MS2 predicts that Ge-IV (+3% biaxial strain in the (110) plane) has a density of states N(E) averaged over approximately E$_{F}$ ± 0.2 eV of 0.143 states/eV per atom.